B3LYP-D3(BJ) saddle energies with OrbMol vibrations in Eyring rates predicts that HF with trifluoroacetic acid, 200 °C, 5000 Pa (remark: the pressure is the additive's, beside 1,000 Pa of HF) has a helper's share of the nitride's rate of 0.99, a log10 of the nitride's etch rate in nm/min of -0.99 and a log10 of the selectivity for nitride of 5.85.